Simulation summary

With DFT-LDA, we obtain for tetragonal Mg2LaPt2(100) surface [I4/mmm] (film 6.1 angstroms in thickness) (remark: doubtful) a density of states within about 0.2 eV of the Fermi energy of 0.318 states/eV per atom.